Within DFT-PBEsol, a (0001) film of FeCo2 (about 12 Å thick ({111} on the underlying cubic axes), with Pt for the outermost Co) (remark: doubtful) is found to have a net magnetic moment of 1.51 μB per atom.